Simulation summary

According to DFT (r2SCAN), TaNi2Rh (Amm2) has an unscreened free-electron (Drude) plasma energy of 2.07 eV, a lowest plasmon energy of 15.44 eV, a fraction of incident sunlight absorbed by an opaque specimen of 40 %, a visible light transmission (VLT) through a 10 nm film of 11 %, a hyperbolic bandwidth of 0.00 eV and a mean ε2 over 800–2500 nm (interband only, no Drude term) of 39.
At the DFT (r2SCAN) level, YTi4Rh5 (P4/mmm) shows an unscreened free-electron (Drude) plasma energy of 3.82 eV, a lowest of the three principal unscreened plasma energies of 1.52 eV, a lowest plasmon energy of 11.17 eV, a fraction of incident sunlight absorbed by an opaque specimen of 44 %, a visible light transmission (VLT) through a 10 nm film of 28 % and a hyperbolic bandwidth of 0.00 eV.
At the DFT (r2SCAN) level, Mg4AgAu2 (R-3m) shows an unscreened free-electron (Drude) plasma energy of 6.07 eV, a lowest of the three principal unscreened plasma energies of 5.08 eV, a lowest plasmon energy of 8.36 eV, a plasmonic quality factor −ε1/ε2 at 633 nm of 1.5, a fraction of incident sunlight absorbed by an opaque specimen of 23 % and a visible light transmission (VLT) through a 10 nm film of 33 %.
At the DFT (r2SCAN) level, YRhZnSi2 (I-4m2) shows an unscreened free-electron (Drude) plasma energy of 4.27 eV, a lowest of the three principal unscreened plasma energies of 4.00 eV, a lowest plasmon energy of 16.13 eV, a fraction of incident sunlight absorbed by an opaque specimen of 46 %, a visible light transmission (VLT) through a 10 nm film of 29 % and a hyperbolic bandwidth of 0.00 eV.
At the DFT (r2SCAN) level, Sc4AsTe3 (Cmmm) shows an unscreened free-electron (Drude) plasma energy of 2.95 eV, a lowest of the three principal unscreened plasma energies of 2.51 eV, a lowest plasmon energy of 17.07 eV, a fraction of incident sunlight absorbed by an opaque specimen of 60 %, a visible light transmission (VLT) through a 10 nm film of 54 % and a hyperbolic bandwidth of 0.00 eV.
At the DFT (r2SCAN) level, MgIn8Sn2 (P4/mmm) shows an unscreened free-electron (Drude) plasma energy of 6.25 eV, a lowest of the three principal unscreened plasma energies of 5.83 eV, a lowest plasmon energy of 11.41 eV, a plasmonic quality factor −ε1/ε2 at 633 nm of 1.8, a fraction of incident sunlight absorbed by an opaque specimen of 13 % and a visible light transmission (VLT) through a 10 nm film of 13 %.
According to DFT (r2SCAN), Ca5Pt4Au (P4/mmm) has an unscreened free-electron (Drude) plasma energy of 4.50 eV, a lowest of the three principal unscreened plasma energies of 4.08 eV, a lowest plasmon energy of 10.56 eV, a plasmonic quality factor −ε1/ε2 at 633 nm of 1.2, a fraction of incident sunlight absorbed by an opaque specimen of 33 % and a visible light transmission (VLT) through a 10 nm film of 35 %.
At the DFT (r2SCAN) level, Ta2VSi6 (C222) shows an unscreened free-electron (Drude) plasma energy of 3.25 eV, a lowest of the three principal unscreened plasma energies of 2.92 eV, a lowest plasmon energy of 20.96 eV, a fraction of incident sunlight absorbed by an opaque specimen of 50 %, a visible light transmission (VLT) through a 10 nm film of 17 % and a hyperbolic bandwidth of 0.00 eV.